InGaZnO4 in the amorphous state, O atom (bonded to 2 Ga and 1 Zn; 2.54 Å from the defect) at interstitial H (charge -1; as H on metal; nearest metals In at 1.9 Å, Zn at 2.1 Å, Ga at 2.1 Å, Zn at 2.3 Å and In at 3.1 Å) by r²SCAN (remark: such values missed their lab check; a learned potential made the glass; usually not the lowest form at this charge) → quadrupole coupling C_Q of ¹⁷O 3.32 MHz, field-gradient asymmetry η 0.33